First-principles data

r2SCAN+rVV10 gives Rh(001) in contact with bixbyite-structured In2O3(110) (remark: this method failed a lab check: a work of adhesion's change between two substrates) a work of separation (WoS) of 2.16 J m-2, an adhesion work (no more than twice the surface energy of the metal) of 2.16 J m-2 and a contact angle θ of 107 degrees.